DFT results

G₀W₀@r2SCAN predicts that Sr7PbTa16O48 (space group Cm, #8) (start: r²SCAN, carriers: holes) has a hole mass m_h at the G_0W_0 level (min. over directions) of 12.89 m0, an assured hole density-of-states effective mass (G0W0) of 9.33 m0, a p-type Fermi surface complexity factor N_v*K* from G0W0 of 0.3 and an assured Fermi surface complexity factor for holes from G0W0 of 0.3.
G₀W₀@r2SCAN predicts that SbSe2 (space group C2/m) (start: r²SCAN, carriers: holes) has a hole mass m_h at the G_0W_0 level (min. over directions) of 0.20 m0, a maximum directional hole effective mass (G₀W₀) of 3.76 m0, an assured hole density-of-states effective mass (G0W0) of 0.82 m0, a p-type Fermi surface complexity factor N_v*K* from G0W0 of 3.8 and an assured Fermi surface complexity factor for holes from G0W0 of 3.8.
G₀W₀@r2SCAN predicts that ZrSeS2 (space group P21/m, #11) (start: r²SCAN, carriers: holes) has a hole mass m_h at the G_0W_0 level (min. over directions) of 0.20 m0, a maximum directional hole effective mass (G₀W₀) of 7.16 m0, a p-type DOS effective mass m_d* at the G₀W₀ level of 1.02 m0, an assured hole density-of-states effective mass (G0W0) of 1.02 m0, a p-type Fermi surface complexity factor N_v*K* from G0W0 of 2.9 and an assured Fermi surface complexity factor for holes from G0W0 of 2.9.